DFT-r2SCAN run on PtAg8 in I4/mmm finished: magnetic moment per atom = 0.0 Bohr magnetons per atom
DFT-r2SCAN run on tau-MnAl in P4/mmm finished: V/N = 14 Å3/atom
r2SCAN+rVV10 run on Ba2Ag5Sn3(104) in P4mm (remark: perhaps lowered by a distortion) finished: surface energy γ = 0.8 J m-2
r2SCAN+rVV10 run on Sn3SbSe6 in P21/m, (10-2) surface finished: WF = 5.0 eV
DFT-r2SCAN run on LiZn2AlSe4 in I-42m finished: crystallographic density Dx = 4.37 g cm⁻³, energy relative to the most stable decomposition products = 6 meV atom⁻¹, E_coh = 3.33 eV atom⁻¹
DFT-r2SCAN run on PdSc8In7F48 in P-1 (remark: the magnetic order is undecided) finished: magnetic moment per atom = 0.0 Bohr magnetons per atom
DFT-r2SCAN run on antiperovskite Nd3PbN finished: bulk modulus B0 = 82 GPa
r2SCAN+rVV10 run on Ta2PdSe5 in Cmcm finished: E_form = -0.8 eV atom⁻¹
DFT-PBEsol run on η2-CuAl in C2/m, (51-1) surface finished: WF = 4.7 eV
DFT-r2SCAN run on SrPd2Ga2(103) in P4/nmm finished: WF = 3.7 eV
r2SCAN+rVV10 run on Ti5Sn2C3 in R-3m finished: rigidity modulus = 118 GPa, Young modulus = 285 GPa
DFT-r2SCAN run on Co2TiGa(110) in Fm-3m (remark: on (110), with the saddle 0.38 eV below the gas) finished: kinetic barrier to dissociative adsorption of NH3 gas with the r2SCAN meta-GGA = 0.00 eV
DFT-r2SCAN run on Al2GeS in I-42d finished: bulk modulus B0 = 69 GPa
DFT-HSE06 run on Ba8W7MoN24 in P1 finished: V/N = 17 Å3/atom
DFT-r2SCAN run on Rb2LiGaF6 in Fm-3m finished: magnetic moment per atom = 0.0 Bohr magnetons per atom
r2SCAN+rVV10 run on ScInSe3(11-20) in R3m finished: surface energy γ = 0.7 J m-2